Computed values

Crystal & Symmetry & System & Functional & Remark & Strain energy [meV atom⁻¹] \\
\hline
Cu$_{4}$NiZn$_{5}$ & P4/mmm & +1.6% biaxial strain in the (001) plane, other dimensions held & PBE & doubtful & 4.529 \\